Computed values

Compound, Symmetry, Case, Method, Result
MgCd2S3, -, "film, in (10-10) orientation,, film thickness ~10 Å, {211}-oriented with respect to the parent cubic axes", r2SCAN, electron affinity χ 4.36 eV
CsRb3Br4F4, Amm2, -, PET-MAD-S 1.6 (machine-learned potential), "VRH shear modulus G 8.79 GPa; Hill-averaged Young's modulus 23.26 GPa; highest phonon frequency at q = 0 for the cell used in the calculation 295.9 cm^-1; formation energy referenced to the I4/mmm phases of RbBrF and CsBrF 7.524 meV/atom; Poisson's ratio from the Hill-averaged bulk and shear moduli 0.323; speed of sound (longitudinal, polycrystalline) 2.940 km/s"